a-InGaZnO₄:O_i, at a site where it rests at charge 0 as a peroxide ion, with O bonded to Ga at 1.88 Å, Zn at 1.98 Å, and O bonded to Zn at 2.02 Å, In at 2.45 Å, Fermi level at the conduction band minimum, against ½O2; HSE06 (relaxed in HSE06) (remark: a learned potential made the glass; not checked against measurements, and a related check on crystals missed; one site in one model); formation energy in charge state 0: 0.90 eV
adsorbed CNC(CH₂)NC on Ru(0001) with preadsorbed O at 9.8 atoms/nm², slab cell with a surface area of 1.02 nm²; r2SCAN+rVV10//rev-vdW-DF2 (remark: the same calculation in rev-vdW-DF2 missed its lab check on clean surfaces); ΔE_form with CH₄, NH₃ and H₂ gases as the energy reference: 7.72 eV; change in adsorption energy relative to the clean surface (positive = weaker binding): 1.88 eV
adsorbed SiI on Mo(110) with preadsorbed Si at 16.9 atoms/nm², slab cell with a surface area of 1.12 nm²; rev-vdW-DF2 (remark: this method missed its lab check on clean surfaces; the surface itself rearranges); ΔE_form with SiH₄, HI and H₂ gases as the energy reference: -1.23 eV; change in adsorption energy relative to the clean surface (positive = weaker binding): 1.29 eV
SiCl(ads) on CO-precovered Rh(111) with a CO areal density of 7.9 × 10^14 cm⁻², slab cell with a surface area of 1.01 nm²; RPBE//rev-vdW-DF2 (remark: the same calculation in rev-vdW-DF2 missed its lab check on clean surfaces); ΔE_form with SiH₄, HCl and H₂ gases as the energy reference: -1.54 eV; change in adsorption energy relative to the clean surface (positive = weaker binding): 0.76 eV